Computed values

Within the Boltzmann equation for a metal (r2SCAN, scaled by Ziman's formula, with PBEsol's spin-orbit correction), Sc3BiTe2 (space group Immm, orthorhombic) is found to have a phonon contribution to the resistivity at 77 K from Ziman's formula with the r2SCAN functional and any spin-orbit coupling (SOC) correction of 7.75 uOhm cm.
The (11-20) surface of Rb3Se2S (space group P-62m) was studied in r²SCAN, where its surface formation energy equals 0.22 J m-2.
Within r2SCAN+U, AlFeLa2O6 (space group R-3, rhombohedral) is found to have a magnetic moment per atom of 0.00 μ_B/atom.
Within r2SCAN+rVV10, AuZnCuSiTe4 (space group I-4, tetragonal) is found to have a lattice contribution to the thermal conductivity at 300 K, maximized over direction (Boltzmann equation, r2SCAN functional) of 1.17 W/(m·K).
Within HSE06, on the structure from r2SCAN+U, of the electrons alone, at long wavelengths, iron antimonate (FeSbO4) (space group Cmmm, orthorhombic) is found to have a birefringence δ of 0.191 and an index of refraction (n) of 2.158.
zirconium monochloride (ZrCl) (space group R-3m, rhombohedral) was studied in optB86b-vdW, where its calculated density equals 4.69 g/cc, its energy above the convex hull of competing phases equals -32 meV/atom and its total density of states (TDOS) at EF equals 0.26 per eV per atom.
AlZn2CuS4 (space group I-42m, tetragonal) (temperature: 300, carriers: electrons, doping: 19) was studied in r²SCAN, where its second-best-axis μn at 300 K computed with AMSET equals 288 cm²/Vs, its POP share of the total electron scattering rate at 300 K (pure crystal) equals 94 %, its polar optical phonon scattering rate of electrons in the pure crystal at 300 K equals 24.7 per ps, its μn from AMSET at 300 K and 10¹⁹ electrons/cm³ equals 197 cm²/Vs, its σ (AMSET, ne = 10¹⁹ cm⁻³, T = 300 K) equals 315 S/cm and its peak n-type thermoelectric power factor S²σ at 300 K along the most favorable axis, from AMSET equals 5.5 μW/(cm K²).
Mg2TeS (space group I-42d, tetragonal) was studied in Boltzmann equation in r2SCAN+rVV10, where its wave-like tunneling fraction of the lattice thermal conductivity at 300 K from the Boltzmann transport equation with r2SCAN equals 1.38 %, its highest-to-lowest directional ratio of lattice thermal conductivity κl at 300 K obtained by solving the BTE with r2SCAN force constants equals 1.04, its minimum over directions of the lattice thermal conductivity κl at 300 K from r2SCAN Boltzmann transport equals 8.22 W/(m·K), its mean relative phonon linewidth at 300 K (BTE, r2SCAN) equals 0.85 % and its average κ_lat (r2SCAN+vdW, 300 K) equals 8.5 W/(m·K).